Computed values

rev-vdW-DF2 predicts that a nanosheet of MgCl2 has an ionisation energy of 8.83 eV.
PBE gives the (001) surface plane of tetragonal gamma-LiAlO2 (7.8 Å thick film) an ionisation energy of 6.29 eV.